First-principles data

crystal & space group & theory & MLIP-predicted c-axis CTE at 300 K [×10⁻⁶ K⁻¹] \\
\hline
Sm2GeMoO8 & I-4m2 & a learned potential, quasi-harmonic to first order, on a structure that the potential relaxed and DFT didn't & 7.6 \\
ZrTa6B4C5 & R-3m & a learned potential, quasi-harmonic to first order, on a structure that the potential relaxed and DFT didn't & 5.6 \\
delafossite CuCrO$_{2}$ & - & a learned potential, quasi-harmonic to first order, on a structure that the potential relaxed and DFT didn't & 1.4 \\
cubic Ge1 Ni1 Zn1 & F$\bar{4}$3m, No. 216 & a learned potential, quasi-harmonic to first order, on a structure that the potential relaxed and DFT didn't & 13.3 \\
Hf14Sn & R-3 & a learned potential, quasi-harmonic to first order, on a structure that the potential relaxed and DFT didn't & 6.1 \\